Simulation summary

With DFT-LDA, we obtain for tetragonal potassium indium iodide (K3InI4) (I4/mmm) (+1% [100] uniaxial strain) an energy relative to the unstrained structure of 0.514 meV/atom and a tension-positive uniaxial stress of 0.409 GPa.